Calculated properties

HSE06 run on 3C-SiC, Pt_C center, defect charge +1, spin magnetic moment 1 μ_B (remark: from a small supercell, whose images affect the defect strongly) finished: Pt self-force constant along the softest principal axis = 20.7 eV/Å², intermediate principal value of the onsite force-constant tensor Φ_ii of the platinum atom = 20.7 eV/Å², on-site force constant of Pt along the stiffest direction = 25.6 eV/Å²